## AgMoRb2Cl6 (space group No. 225)
DFT (PBEsol) results
cell parameter a: 10.13 Å

## Al11Ni2TaTi2 (space group No. 99)
DFT (PBE) results
cell parameter a: 3.900 Å
lattice parameter c: 15.87 Å

## SnGeSSe (space group No. 6)
rVV10 results
cell parameter a: 4.527 Å
lattice parameter b: 3.993 Å
lattice parameter c: 22.71 Å
volumetric mass density: 4.893 g/cm³
average nearest-neighbor distance: 2.591 Å
β angle of the conventional unit cell: 90.23 degrees

## Al2NP (space group No. 156)
DFT (PBE) results
cell parameter a: 3.489 Å
lattice parameter c: 5.793 Å

## Fe4NiCo3 (space group No. 229), Mn_Ni, 1 in 4
DFT (PBE) results
cell parameter a: 5.696 Å
avg. dopant–NN distance (8 neighbors): 2.460 Å
lattice volume change on a per-atom basis: 0.065 %

## Cd3S2Se (space group P3m1), Cl substituting for S (site 2 of 2), 1 in 8
DFT (r2SCAN) results
cell parameter a: 4.253 Å
lattice parameter c: 10.40 Å
avg. dopant–NN distance (4 neighbors): 2.784 Å
lattice volume change on a per-atom basis: 2.453 %

## ordered Ga0.25Al0.75N (space group No. 156)
DFT (LDA) results
cell parameter a: 3.098 Å
lattice parameter c: 9.983 Å

## Zn4Ni3Cu (space group No. 139), under +1.6% of biaxial strain in the (001) plane
DFT (PBEsol) results
cell parameter a: 5.351 Å

## TaSiC2 (space group No. 156)
DFT (PBEsol) results
cell parameter a: 3.204 Å
lattice parameter c: 16.41 Å

## WSiGe (space group Cmmm)
DFT (LDA) results
cell parameter a: 4.579 Å
lattice parameter b: 7.950 Å
lattice parameter c: 4.574 Å

## ordered In1.5Ga0.5O3 (space group No. 146)
DFT (PBE) results
cell parameter a: 5.449 Å
lattice parameter c: 14.43 Å

## TiSiC2 (space group No. 156), Bi_Si (site 1 of 3), 16.7% Bi
DFT (PBEsol) results
cell parameter a: 3.231 Å
lattice parameter c: 16.39 Å
avg. dopant–NN distance (4 neighbors): 2.343 Å
lattice volume change on a per-atom basis: 6.451 %